Calculated properties

compound  symmetry  theory  formation energy from the elements [eV/atom]
monoclinic Ba2SrAu3O6  No. 12  LDA  -1.63
tetragonal AlPdAu6  No. 139  PBEsol  -0.22